First-principles data

## Ta3ScN4 in Pm-3m, No. 221
DFT-r2SCAN results
formation energy from the elements: -1.3 eV atom⁻¹

## Mg5SeS4 in R-3m
DFT-r2SCAN results
net spin moment: 0.0 μ_B/atom

## V2Nb4Si5 in Ibam, No. 72
Meep, on r2SCAN results
WGP extinction ratio at 365 nm: 34.0 dB
wire grid polarizer transmission (365 nm): 65 %

## chalcopyrite SnZnP2, temperature: 300, mass of: P, mass: 12.0
Boltzmann equation in the hybrid HSE06, with P's mass set to 12 results
coherence fraction κC/κL at room temperature (HSE06 phonon BTE, one element's mass changed): 0.60 %
relative contribution of four-phonon processes to the scattering of heat-carrying modes at room temperature, from the HSE06 Boltzmann transport equation with the atomic mass of one element modified: 10.1 %
κL-weighted median phonon MFP at room temperature (HSE06 BTE, one element's atomic mass modified): 604.1 nm
HSE06 phonon BTE thermal conductivity in the a direction at room temperature with a modified mass for one atomic species: 42.29 W/mK
κL along b at room temperature (BTE, HSE06, one element's mass modified): 42.29 W/mK
HSE06 phonon thermal conductivity in the c direction at room temperature from the Boltzmann transport equation with the mass of one atomic species changed: 46.12 W/mK

## Sc6CP2(011) surface in P21/c, No. 14
DFT-r2SCAN results
WF: 3.5 eV

## ordered Mg0.5Cd0.5O in Pmc21, No. 26
G0W0 with spin-orbit coupling results
calculated E_gap: 3.2 eV

## ZnBa3O4(0001) surface in R-3c, No. 167
DFT-r2SCAN results
remark: may be polar
E_surf: 0.8 J/m^2

## LaMg2Ni9 in R-3m
DFT-PBEsol results
average linear CTE at room temperature from full quasi-harmonic PBEsol calculations: 12.1 ppm/K
fraction of the positive contribution to thermal expansion canceled by modes with negative Grüneisen parameters at room temperature (PBEsol): 0.00 %

## PtTi3C2 in P63/mmc, No. 194
DFT-r2SCAN results
mass per unit volume: 8.27 g/cm³
signed distance to the hull of all other phases (positive above): 36 meV per atom
cohesive energy: 6.79 eV atom⁻¹
total DOS at the Fermi energy: 0.58 per eV per atom

## K2C2O4 in Pbam, No. 55
DFT-r2SCAN results
high-frequency dielectric constant ε∞ (r2SCAN): 2.36

## Pt2CuSe4 in P2/m, No. 10
DFT-HSE06 results
calculated smallest direct band-gap energy Eg,dir: 0.79 eV

## TiGeO4(110) surface in I41md, No. 109
DFT-r2SCAN results
E_surf: 1.0 J/m^2